1. (100) RbCl₂ surface [I4/mmm], 11.2 Å film: LDA VBM depth below vacuum 5.64 eV
2. Sn₄Pb₄ZnMgTe₁₀ [Pm]: WC (remark: doubtful: it includes the strain energy of another functional's geometry) enthalpy of mixing ΔH_mix from the R3m end members MgPb₂Sn₂Te₅ and ZnPb₂Sn₂Te₅ 11.19 meV atom⁻¹
3. In4GaP3As2 [Imm2]: r2SCAN-L (remark: doubtful: it includes the strain energy of another functional's geometry) E_form -0.35 eV/atom
4. Cu17In2 [R-3m], Pd substituting for Cu (14-fold site), 1 in 34: BEEF-vdW (remark: doubtful: it includes the strain energy of another functional's geometry) substitutional energy -0.63 eV
5. ZnCuPtY₃Mg₃ [P3], neutral magnesium vacancy (V_Mg), 27-atom cell, from the pure elements: HSE06 (remark: doubtful: it includes the strain energy of another functional's geometry) E_form 1.58 eV
6. SnIrMnTi [F4̄3m]: DD-r2SCANH calculated largest energy gap near the Fermi level 0.774 eV, calculated ε(lowest unoccupied) − ε(highest occupied) 0.774 eV
7. MoWZrS₆ [Cm], two-dimensional (2D) nanosheet, 1 layer: rVV10 CBM depth below vacuum 5.95 eV
8. (001) GeO₂ surface [C2/m], 19.6 Å film: r2SCAN (remark: doubtful: the cell isn't fully relaxed) VBM depth below vacuum 8.67 eV
9. ScAlO3 perovskite [Pnma], La substituting for Sc, 1 in 8: HSE06 (remark: doubtful: it includes the strain energy of another functional's geometry) substitutional energy 1.32 eV
10. Cu₄Ag₂As₂Se₃S₅ [Cm]: MACE-MPA-0 (machine-learned potential) B_0 54 GPa
11. AlGa₄Rh [I4/mcm], iron substituting for aluminum (Fe_Al), 25% Fe: PBEsol+SOC average DOS within approximately ±0.4 eV of the Fermi level 0.423 states/eV per atom, M_tot per cell 2.367 Bohr magnetons, largest local magnetic moment (spin contribution) 2.469 Bohr magnetons, maximum absolute local orbital moment 0.090 Bohr magnetons
12. GdCrO4 [I41/amd], (110) surface, 10.1 Å film: r2SCAN vacuum work function 5.04 eV
13. Pb₄F₇I [Cmcm], neutral iodine-on-lead antisite (I_Pb) (8-fold site), 24-atom cell: HSE06 (remark: doubtful: the cell's symmetry or starting geometry may have kept it from a lower structure) calculated largest energy gap near the Fermi level 2.070 eV, calculated ε(lowest unoccupied) − ε(highest occupied) 1.290 eV, M_tot per cell 3 Bohr magnetons, largest local magnetic moment (spin contribution) 1.613 Bohr magnetons
14. Au9Cu8Ag [Cm], far pair: r2SCAN (remark: doubtful: the cell, or its vacuum, may be too small for this result) pair interaction energy E_int (negative values indicate attraction) 0.121 eV
15. Mn4FeNi15 [P4/mmm], Co substituting for Ni (site 4 of 6), 3.33% Co: r2SCAN (remark: doubtful: differences from other cells or methods may come from unequal k-meshes, smearings or other settings) M_tot per cell 56.86 Bohr magnetons
16. InCaB₂O₆ [R3̄], silicon substituting for indium (Si_In), 1 in 4: HSE06 substitutional energy -4.78 eV